DFT results

Al4SnSb2Se in I-42m by MACE-MPA-0 (machine-learned potential) -> formation energy -0.18 eV per atom
GaB5P6 in P3m1, +3% biaxial strain in the (10-10) plane by DFT-r2SCAN -> lattice constant c 17.07 Å, density 3.167 g/cm³, mean distance to the nearest neighbour 2.022 Å, shortest distance from B to its first shell of neighbours 2.000 Å, longest distance from B to its first shell of neighbours 2.042 Å, strain normal to the (10-10) plane -0.950 %
K2Ge2H4ICl in Pm by SevenNet-l3i5+D3(BJ) (machine-learned potential) (remark: doubtful: it relaxed to a cell whose proportions differ from the given one's by over 8%) -> shear modulus (Hill average) 4.70 GPa, Young's modulus (Hill average) 12.66 GPa, Poisson's ratio (Hill average) 0.347, longitudinal speed of sound in a polycrystal 2.660 km/s, transverse speed of sound in a polycrystal 1.287 km/s, elastic Debye temperature 151.8 K
RbKH2I4 in I422, I422 order with 33% unlike pairs by DFT-HSE06 -> volume 37.8 Å³ per atom
Cu2Si3 in P-3m1 by DFT-r2SCAN -> density 4.823 g/cm³, mean distance to the nearest neighbour 2.441 Å, lattice constant a 3.709 Å, lattice constant c 6.106 Å, mean distance from the Cu site to its 7 nearest neighbours 2.457 Å
CsNa2TaSe3S in Cm by DFT-HSE06 -> calculated smallest direct gap 2.970 eV
NaScW2O8 in P-3m1, on the lattice of NaAlW2O8 by DFT-HSE06 -> onset of strong absorption (10 per μm) 6.107 eV, reflectance at 589 nm 9.097 %, refractive index at 589 nm 1.864, extinction coefficient at 589 nm 0.000, refractive index at 193 nm 2.646, extinction coefficient at 193 nm 0.326
ordered SnS1.5Se0.5 in C2/m, +2% biaxial strain in the (001) plane, other dimensions held by r2SCAN+D3(BJ) -> mean distance to the nearest neighbour 2.594 Å, shortest distance from Sn to its first shell of neighbours 2.555 Å, longest distance from Sn to its first shell of neighbours 2.702 Å
CoPd4Ni2Cu in P4mm by DFT-PBEsol -> density of states within about 0.2 eV of the Fermi level 1.213 states/eV per atom, spin polarisation near the Fermi level -67.75 %, shear modulus (Hill average) 81.14 GPa, Young's modulus (Hill average) 214.9 GPa, elastic constant C11 323.1 GPa, elastic constant C12 115.2 GPa
SnPb4S2Te3 in I4mm by DFT-HSE06 -> calculated band gap 0.33 eV
C6H12N2PdS4 in P-1, -3% biaxial strain in the (100) plane by r2SCAN+D3(BJ) -> volume 10.8 Å³ per atom
Rb3RhH6 in Fm-3m, at 6 GPa by DSH -> calculated band gap 6.35 eV